DFT results

r2SCAN ΔSCF predicts that an In atom (neighbours O at 2.09, 2.12, 2.13, 2.22, 2.41 and 2.56 Å; nearest metal Zn at 3.19 Å; 3.37 Å from the defect) at an O vacancy (charge +2; the missing O was bonded to 1 In, 1 Ga and 2 Zn; nearest metals Zn at 1.6 Å, In at 2.3 Å, Zn at 2.3 Å, Ga at 2.7 Å and In at 3.4 Å) in amorphous InGaZnO4 cooled from the melt at 270 K/ps (remark: not checked against measurements; a learned potential made the glass; without the cell's charged background, about 0.2 eV higher per unit of positive charge) has a XPS chemical shift ΔE_b of the In 3d level relative to its mean in the defect-free film of 0.54 eV.